Computed values

When an O atom (bonded to 1 In and 2 Ga; 3.21 Å from the defect) at interstitial H (charge +1; as a hydroxyl; nearest metals Ga at 2.5 Å, Zn at 2.6 Å, In at 2.7 Å, Zn at 2.8 Å and In at 3.0 Å) in amorphous In-Ga-Zn-O (In:Ga:Zn = 2:1:1) is calculated with LAK on r²SCAN geometries (remark: such values missed their lab check; a learned potential made the glass; includes a lasting rearrangement of the glass), the NQCC C_Q for ¹⁷O is 5.62 MHz.
When an O atom (of a hydroxyl; neighbours In at 2.23 Å (which has 5 O), In at 2.31 Å (6 O), In at 2.34 Å (3 O); H at 0.977 Å; 0.98 Å from the defect) at interstitial H (charge -1; as a hydroxyl; nearest metals In at 2.5 Å, In at 2.5 Å, In at 2.6 Å, Zn at 2.9 Å and Ga at 3.1 Å) in amorphous InGaZnO<sub>4</sub> is calculated with r2SCAN meta-GGA (remark: such values missed their lab check; a learned potential made the glass; metals trap two of the electrons, and in HSE06 such forms are almost never as stable as charge +1; includes a lasting rearrangement of the glass), the NQCC C_Q for ¹⁷O is -4.93 MHz and the quadrupole asymmetry parameter η is 0.31.
We ran HSE06 on r²SCAN geometries on an O atom (bonded to 3 Ga; 2.48 Å from the defect) at interstitial H (charge -1; as H on metal; nearest metals Ga at 1.6 Å, Ga at 1.7 Å, Ga at 2.5 Å, Ga at 2.6 Å and Ga at 3.2 Å) in amorphous Ga<sub>2</sub>O<sub>3</sub> (remark: such values missed their lab check; a learned potential made the glass; usually not the lowest form at this charge) and found that its NQCC C_Q for ¹⁷O is 5.28 MHz.
We ran HSE06 on r²SCAN geometries on an O atom (bonded to 1 In, 1 Ga and 1 Zn; 3.70 Å from the defect) at an O vacancy (charge 0; the missing O was bonded to 3 In; nearest metals In at 1.8 Å, In at 2.0 Å, In at 2.6 Å, Ga at 3.4 Å and Ga at 4.0 Å) in amorphous In-Ga-Zn-O (In:Ga:Zn = 1:2:1) (remark: such values missed their lab check; a learned potential made the glass; includes a lasting rearrangement of the glass) and found that its NQCC C_Q for ¹⁷O is 5.07 MHz.
When an O atom (bonded to 2 In and 1 Ga; 3.87 Å from the defect) at interstitial H (charge -1; as a hydroxyl; nearest metals In at 2.3 Å, Zn at 2.4 Å, In at 2.5 Å, Zn at 2.5 Å and In at 2.7 Å) in amorphous In-Ga-Zn-O (In:Ga:Zn = 4:1:1) is calculated with LAK on r²SCAN geometries (remark: such values missed their lab check; a learned potential made the glass; it may ionize in a larger cell; metals trap two of the electrons, and in HSE06 such forms are almost never as stable as charge +1), the NQCC C_Q for ¹⁷O is 5.72 MHz.
We ran HSE06 on r²SCAN geometries on an O atom (of a hydroxyl; neighbours In at 2.08 Å (which has 5 O), In at 2.26 Å (6 O), In at 2.59 Å (5 O); H at 0.986 Å; 0.99 Å from the defect) at interstitial H (charge -1; as a hydroxyl; nearest metals In at 2.6 Å, In at 2.6 Å, In at 2.7 Å, Ga at 2.8 Å and In at 2.8 Å) in amorphous In-Ga-Zn oxide (In:Ga:Zn = 2:2:1) (remark: such values missed their lab check; a learned potential made the glass; it may ionize in a larger cell; metals trap two of the electrons, and in HSE06 such forms are almost never as stable as charge +1) and found that its NQCC C_Q for ¹⁷O is -5.12 MHz and its quadrupole asymmetry parameter η is 0.81.
When an O atom (bonded to 3 In and 1 Zn; 3.78 Å from the defect) at an O vacancy holding two H (charge +2; as one H on metal and a hydroxyl; the missing O was bonded to 2 In and 1 Ga; nearest metals Ga at 1.8 Å, In at 2.2 Å, In at 2.4 Å, Ga at 3.4 Å and Zn at 3.5 Å) in amorphous In-Ga-Zn-O (In:Ga:Zn = 3:1:2) is calculated with HSE06 on r²SCAN geometries (remark: such values missed their lab check; a learned potential made the glass; the sign means little, as η is near 1), the NQCC C_Q for ¹⁷O is 1.47 MHz.
We ran HSE06 on r²SCAN geometries on an O atom (bonded to 3 In and 1 Ga; 3.13 Å from the defect) at an O vacancy holding one H (charge +1; as H on metal; the missing O was bonded to 3 In; nearest metals In at 2.0 Å, In at 2.2 Å, In at 2.5 Å, Ga at 3.4 Å and In at 3.4 Å) in amorphous indium gallium oxide with an atomic In:Ga ratio of 1:1 (remark: such values missed their lab check; a learned potential made the glass) and found that its NQCC C_Q for ¹⁷O is -2.48 MHz.
We ran LAK on r²SCAN geometries on an O atom (bonded to 2 In and 2 Zn; 3.97 Å from the defect) at interstitial H (charge +1; as a hydroxyl; nearest metals Zn at 2.2 Å, Zn at 2.5 Å, In at 2.6 Å, In at 2.8 Å and In at 2.8 Å) in amorphous In-Ga-Zn-O (In:Ga:Zn = 1:1:2) (remark: such values missed their lab check; a learned potential made the glass; the sign means little, as η is near 1) and found that its NQCC C_Q for ¹⁷O is 1.18 MHz.
When an O atom (bonded to 1 Ga and 2 Zn at 1.83 to 2.07 Å) in amorphous In-Ga-Zn-O (In:Ga:Zn = 1:3:6) (pristine structure from quench run 4) is calculated with r2SCAN meta-GGA (remark: such values missed their lab check; a learned potential made the glass), the NQCC C_Q for ¹⁷O is -4.04 MHz and the quadrupole asymmetry parameter η is 0.88.
We ran r2SCAN meta-GGA on an O atom (bonded to 2 Ga and 1 Zn; 3.02 Å from the defect) at interstitial H (charge +1; as a hydroxyl; nearest metals Ga at 2.5 Å, Ga at 2.5 Å, Zn at 2.5 Å, Zn at 2.5 Å and Ga at 2.6 Å) in amorphous gallium zinc oxide with an atomic Ga:Zn ratio of 5:1 (remark: such values missed their lab check; a learned potential made the glass; includes a lasting rearrangement of the glass) and found that its NQCC C_Q for ¹⁷O is 5.16 MHz and its quadrupole asymmetry parameter η is 0.30.
We ran LAK on r²SCAN geometries on an O atom (bonded to 1 Ga and 2 Zn; to 1 Ga and 3 Zn without the defect; 1.59 Å from the defect) at interstitial H (charge +1; as a hydroxyl; nearest metals Zn at 2.5 Å, In at 2.5 Å, Ga at 2.6 Å, Zn at 2.7 Å and Zn at 3.0 Å) in amorphous In-Ga-Zn-O (In:Ga:Zn = 5:1:6) (remark: such values missed their lab check; a learned potential made the glass; includes a lasting rearrangement of the glass) and found that its NQCC C_Q for ¹⁷O is 2.39 MHz.
We ran LAK on r²SCAN geometries on an O atom (bonded to 3 In; 1.81 Å from the defect) at interstitial H (charge -1; as a hydroxyl; nearest metals In at 2.5 Å, In at 2.5 Å, In at 2.8 Å, In at 3.0 Å and In at 3.1 Å) in amorphous indium gallium oxide with an atomic In:Ga ratio of 3:1 (remark: such values missed their lab check; a learned potential made the glass; it may ionize in a larger cell; metals trap two of the electrons, and in HSE06 such forms are almost never as stable as charge +1; includes a lasting rearrangement of the glass) and found that its NQCC C_Q for ¹⁷O is 4.32 MHz.
We ran LAK on r²SCAN geometries on an O atom (bonded to 4 In; 3.26 Å from the defect) at an O vacancy (charge 0; the missing O was bonded to 4 In; nearest metals In at 1.9 Å, In at 2.1 Å, In at 2.3 Å, In at 2.3 Å and In at 3.4 Å) in amorphous In-Ga-Zn-O (In:Ga:Zn = 10:1:1) (remark: such values missed their lab check; a learned potential made the glass) and found that its NQCC C_Q for ¹⁷O is 1.46 MHz.
We ran r2SCAN meta-GGA on an O atom (bonded to 3 In and 1 Zn; to 3 In without the defect; 2.54 Å from the defect) at an O vacancy holding one H (charge +1; as H on metal; the missing O was bonded to 1 In, 1 Ga and 1 Zn; nearest metals Ga at 2.0 Å, Zn at 2.0 Å, In at 2.2 Å, In at 3.2 Å and In at 3.3 Å) in amorphous In-Ga-Zn-O (In:Ga:Zn = 4:2:3) (remark: such values missed their lab check; a learned potential made the glass; includes a lasting rearrangement of the glass) and found that its NQCC C_Q for ¹⁷O is -1.98 MHz and its quadrupole asymmetry parameter η is 0.78.
When an O atom (bonded to 3 Ga; 3.99 Å from the defect) at interstitial H (charge -1; as H on metal; nearest metals Ga at 1.6 Å, Ga at 2.1 Å, Ga at 2.9 Å, Zn at 3.1 Å and Zn at 3.2 Å) in amorphous gallium zinc oxide with an atomic Ga:Zn ratio of 2:1 is calculated with r2SCAN meta-GGA (remark: such values missed their lab check; a learned potential made the glass; usually not the lowest form at this charge; includes a lasting rearrangement of the glass), the NQCC C_Q for ¹⁷O is 5.05 MHz and the quadrupole asymmetry parameter η is 0.36.